Simulation summary

bare Ru(0001) versus α-cristobalite SiO2(101) with 4.9 Si-H per nm², initial uptake of tricarbonyl(trimethylenemethane)ruthenium after the inhibitor (dimethylamino)trimethylsilane (100 Pa; a layer with a one-molecule gap in each cell wherever it stays), precursor at 10 Pa / transition-state theory on r2SCAN+rVV10 (no better than guessing on published processes) (remark: this method missed its lab check on sticking probabilities; first steps on ideal surfaces, not a film's selectivity; this approach missed its lab check on selectivity; uptake on H-terminated cristobalite may be too high; uptake on Ru(0001) may be too high) / log10 of the uptake rate on Ru(0001) over that on H-terminated cristobalite (150 °C) 21.7 / log10 of the uptake rate on Ru(0001) over that on H-terminated cristobalite (250 °C) 18.1 / log10 of the uptake rate on Ru(0001) over that on H-terminated cristobalite (350 °C) 15.7